Calculations on gaseous n-Si4H10 (name: tetrasilane) with PBE0-D3(BJ)//ωB97X-D3(BJ) (remark: not checked against measurements) yield a vertical electron detachment energy of the anion of 1.13 eV.

Calculations on SiH3 adsorbed on Si-terminated tetragonal MoSi2(112) precovered with 14.5 F per nm² (1.24 nm² cell) with rev-vdW-DF2 (remark: this method missed its lab check on clean surfaces; the surface itself rearranges; the layer rearranges into a higher form than its reference, and a lower one may exist; an adsorbed state may be short-lived; the layer has a lower arrangement that the search missed; may include a further rebuilding of the surface) yield a ΔEf [SiH4(g)/H2(g) reference] of 0.11 eV and an adsorption energy difference from the bare surface (positive if weaker) of 0.89 eV.